compound & case & theory & remark & result \\
\hline
elementary step *SiH → *H + *Si on Ru(10$\bar{1}$1) & - & harmonic transition-state theory on optB88-vdW//rev-vdW-DF2 & the same calculation in rev-vdW-DF2 missed its lab check on barriers; the saddle is mainly another motion than the bond's breaking & lg(k$_{fwd}$/s⁻¹) at 200 °C 7.7; lg(k$_{fwd}$/s⁻¹) at 300 °C 8.7; lg(k$_{fwd}$/s⁻¹) at 400 °C 9.3; common logarithm of the rate constant of the back reaction in s⁻¹ per site, at 300 °C and unit coverages 6.2 \\
Si-terminated hexagonal MoSi$_2$(10$\bar{1}$1) with one Mo atom 2.4 Å below the surface replaced by P & P shifts off the site during geometry optimization & BEEF-vdW on rescaled rev-vdW-DF2 geometries & the same calculation in rev-vdW-DF2 missed its lab check on pure metals; metastable, as a structure with a displaced host atom lies lower & energy change on replacing one molybdenum atom with phosphorus drawn from gaseous PH$_3$ less 3/2 H$_2$, the removed atom going to solid molybdenum 2.89 eV; segregation energy E$_{seg}$ with respect to the same type of site at a depth of 4.6 Å (negative if this site is favoured) -1.31 eV \\
gaseous Ti(NH2)(NMe2)2⁺ & singlet, cation of: amidobis(dimethylamido)titanium & ωB97X-D3(BJ) & - & energy of zero-point vibrations 5.197 eV \\
dipolar dissociation (DD) channel e⁻ + BCl(OH)$_2$ → [OH]⁻ + [BCl(OH)]⁺ + e⁻ (gas phase) & - & PBE0-D3(BJ)//ωB97X-D3(BJ) & not checked against measurements & thermodynamic threshold (T = 0 K) 11.69 eV \\
Al(CH$_3$)$_2$I/Mo(111) & - & detailed balance with unit sticking on RPBE//rev-vdW-DF2 & the same calculation in rev-vdW-DF2 missed its lab check on binding energies; some starts fell apart, so it may be short-lived & desorption rate constant at 200 °C, log10(k/s⁻¹) -5.3; desorption rate constant at 300 °C, log10(k/s⁻¹) -1.1; desorption rate constant at 400 °C, log10(k/s⁻¹) 1.8 \\
the reaction HCN* → CN* + H* on W(110) & - & RPBE//rev-vdW-DF2 & - & intrinsic activation energy of the surface step, from the adsorbed reactant 1.24 eV; transition-state energy referenced to the vapour-phase reactant -1.62 eV \\
(103) twin boundary of MnP-structured NiSi & - & RPBE & not checked against measurements; a lower structure may exist; the cut leaves faces that lie above the crystal's plain ones & work of separation, W$_{sep}$ 3.03 J/m2 \\
bare ($\bar{1}$11)-oriented monoclinic HfO$_2$ surface & one impact of a neutral 25 eV Ar atom, incident along the normal, aimed at a point 0.1 Å from the middle of the widest gap between the top atoms, on a line that passes 0.30 Å from O 2.0 Å below the top and 1.78 Å from Hf 1.5 Å below the top, slab at 0 K, at the moment of the greatest force on the projectile & r2SCAN meta-GGA & not checked against measurements; one trajectory, not a mean & E$_{pot}$ relative to the resting slab plus the isolated projectile 13.88 eV \\
silicon (100) surface, initially bare with p(2×2) buckled dimers, with 1.7 × 10¹⁴ Br atoms/cm² adsorbed & removal of one surface atom as SiBr(g), cell area 1.18 nm² & rev-vdW-DF2//r2SCAN+rVV10 & not checked against measurements; an upper bound & ΔE$_{removal}$ at the most favorable site found, with any ligands drawn from the surface 5.44 eV \\
the gas-phase dissociative ionization e⁻ + TiCl2Br → TiClBr⁺ + Cl + 2 e⁻ & - & ωB97M-V//ωB97X-D3(BJ) & not checked against measurements & thermodynamic threshold (T = 0 K) 12.47 eV \\
clean copper (100) surface & ordered monolayer of the amine C18H39N (R-NH2 → RNH2*, R = octadecyl) & optB88-vdW on rev-vdW-DF2 geometries & this kind of calculation missed its lab check; at one density or more, not every molecule is bonded to the surface & energetically most favorable coverage on a per-molecule basis (out of 3.94, 4.51 and 5.26) 3.94 molecules/nm² \\
interstitial H near the SiO$_2$/Si$_{0.5}$Ge$_{0.5}$(001) interface, with the Si$_{0.5}$Ge$_{0.5}$ strained to Si & 2.1 Å into the Si0.5Ge0.5 from interface 1, bonded to 2 Si at charge +1, bonded to 1 Si at charge -1, Fermi level at the VBM of Si0.5Ge0.5, against H2 molecules & HISS & one site in one model; includes a wider rearrangement of the stack; not checked against measurements & E$_f$ (q = 0) 1.41 eV \\